Computed values

LaPdBi2 (I4/mmm) / r2SCAN+rVV10 / Re(ε) at 633 nm -1.7 / imaginary part of the dielectric function at 633 nm 16
MgP₂Pt₂Y (#194) / DFT (r2SCAN) / Re(ε) at 633 nm -5.4 / imaginary part of the dielectric function at 633 nm 9.8